Simulation summary

1. KLiAu2S2 [Amm2], -0.8% biaxial strain in the (001) plane: DFT-PBE (remark: without LO-TO splitting) highest zone-center phonon 324 cm-1
2. AlAsGa2Sb4 [P-4m2]: DFT (LDA) (remark: without LO-TO splitting) highest zone-center phonon 325 cm-1
3. GeSi5 [P3m1], +1.5% biaxial strain in the (0001) plane: optB88-vdW volume 21.5 Å³/atom
4. Ir2O7Sr3 [C2/m]: DFT (r2SCAN) (remark: doubtful: it includes the strain energy of another functional's geometry) formation energy -1.99 eV/atom